A Ga atom (bonded to 5 O; 3.43 Å from the defect) at an O vacancy (charge 0; the missing O was bonded to 1 In, 1 Ga and 1 Zn; nearest metals In at 1.6 Å, Ga at 1.6 Å, Zn at 2.7 Å, Zn at 3.1 Å and Ga at 3.4 Å) in am-InGaZnO<sub>4</sub> was studied in LAK on r²SCAN geometries (remark: such values missed their lab check; a learned potential made the glass; the sign means little, as η is near 1), where its NQCC C_Q for Ga-71 equals 10.6 MHz.